Task: estimate the DFT (PBEsol) result for a slab model of the (001) surface of ScSe₂ (around 10 angstroms thick, outermost selenium swapped out for tellurium).
Answer: calculated band gap 0.28 eV

Q: What does PBEsol+DMFT give for NdTiGe (space group P4/nmm)?
A: The largest local d moment surviving at long times in the paramagnet is 0.351 μ_B, the max. d-shell μ_inst is 1.654 μ_B and the m*/m_band is 1.217.

Q: What does DFT (PBEsol) give for a (101̄0)-oriented surface of Ru₃Co₂ (space group #164) (film thickness 4.6 Å)?
A: The magnetization M is 0.56 μB per atom.

Q: What does MS-PBEl give for a neutral Si-site vacancy (site 11 of 11) in GeSi₁₁C₂ (space group #8) (28-atom supercell, referenced to the pure elements) (remark: doubtful: it includes the strain energy of another functional's geometry)?
A: The E_f is 2.52 eV.

Task: estimate the PET-OMat-S (machine-learned potential) result for Se substituting for P (site 1 of 3) in W₂P₃ (space group #12) (substituted fraction x = 1/18).
Answer: ΔE_sub 0.52 eV

Q: What does DFT (PBEsol) give for a (110)-oriented surface of Rb₂IrO₂F₄ (space group #12) (film thickness 10.3 Å)?
A: The magnetization M is 0.11 μB per atom.

Q: What does DFT-LDA give for a (001)-oriented surface of Ni₂GeSi (space group #11) (film thickness 17.0 Å)?
A: The workfunction is 4.42 eV.

Task: estimate the HSE06 hybrid DFT result for a neutral H interstitial in In7P6As (space group C2) (28-atom cell).
Answer: calculated maximum bandgap in the neighbourhood of the Fermi energy 1.158 eV and calculated gap between the highest occupied and lowest unoccupied levels 0.000 eV

Task: estimate the r2SCAN meta-GGA result for a neutral Ni-on-Co antisite in Ti2CoNi2Si4 (space group P3m1) (36-atom cell).
Answer: density of electronic states g(E) within roughly 0.4 eV on either side of the Fermi level 0.257 states/eV per atom

Q: What does r2SCAN meta-GGA give for a neutral O vacancy in CaLa2InO (space group P4/mmm) (30-atom cell, from the pure elements)?
A: The E_f is 7.04 eV.

Q: What does HISS give for the (010) surface of Mg2ZnO3 (space group Ama2) (11.9 Å film)?
A: The calculated minimum vertical band gap is 4.533 eV.

Q: What does HSE06+D3 give for a free-standing 2D crystal of Pt₃TeS₄Se (space group #146) (2-layer stack) (remark: doubtful)?
A: The ionisation energy is 4.95 eV.

Q: What does AM05+SOC give for Mg substituting for W in tetragonal BaWO₄ (x_Mg = 25%)?
A: The cell spin magnetic moment is 3.999 μ_B, the largest local magnetic moment (spin contribution) is 0.749 μ_B and the maximum on-site orbital magnetic moment (absolute value) is 0.005 μ_B.

Task: estimate the PBEsol+SOC result for a (010)-oriented surface of PrIrGe (space group #62) (film thickness 4.4 Å).
Answer: surface energy σ 1.24 J m⁻²

Task: estimate the PET-OMAD-S (machine-learned potential) result for the (11-20) surface of Ba2NH (space group P-3m1) (9.6 Å film).
Answer: surface energy σ 0.51 J m⁻²

Q: What does r2SCAN meta-GGA give for neutral O at an interstitial site in InGa₃Al₃Sb₇ (space group #1) (28-atom simulation cell)?
A: The calculated maximum bandgap in the neighbourhood of the Fermi energy is 0.819 eV and the calculated gap between the highest occupied and lowest unoccupied levels is 0.819 eV.